Calculated properties

Compound; Symmetry; System; Theory; Result
Pd3Sn; I4/mmm; -; r2SCAN+SOC; "DOS near E_F (about ±0.2 eV) 0.328 states/eV per atom; Fermi velocity averaged over the Fermi surface 8.381 10⁵ m/s"
(110) full-Heusler ScPd2Sn surface; -; film thickness 11.5 Å; PBEsol; DOS near E_F (about ±0.2 eV) 0.473 states/eV per atom
La6AlSb2; P-62m; -; r2SCAN+D3(BJ); DOS near E_F (about ±0.2 eV) 1.162 states/eV per atom
(11-20) Ni2CuAl5 surface; #160; film thickness 4.2 Å; r2SCAN+rVV10; DOS near E_F (about ±0.2 eV) 0.696 states/eV per atom
CoNi2Ga3; P4/mmm; -; optPBE-vdW; DOS near E_F (about ±0.2 eV) 0.529 states/eV per atom
(10-10) SrMg2Au4Al surface; #166; film thickness 3.9 Å; r2SCAN; DOS near E_F (about ±0.2 eV) 0.535 states/eV per atom
(100) MoIr8 surface; #139; film thickness 16.3 Å; r2SCAN+SOC; DOS near E_F (about ±0.2 eV) 0.891 states/eV per atom
(110) Y2TeSe surface; #99; film thickness 5.8 Å; HSE06; DOS near E_F (about ±0.2 eV) 0.401 states/eV per atom
Ag5SnSe6; C2/m; (010) surface, 17.3 Å film; OFR2; DOS near E_F (about ±0.2 eV) 0.517 states/eV per atom
TaNbInC; P-6m2; (11-20) surface, 7.9 Å film; PBEsol; DOS near E_F (about ±0.2 eV) 0.725 states/eV per atom
MnRhSb; F-43m; -; PBEsol+SOC; "DOS near E_F (about ±0.2 eV) 0.666 states/eV per atom; maximum atom-resolved spin moment 3.534 μ_B; maximum on-site orbital magnetic moment (absolute value) 0.029 μ_B"
(10-11) Hf4C3 surface; #166; film thickness 11.3 Å; r2SCAN; DOS near E_F (about ±0.2 eV) 0.612 states/eV per atom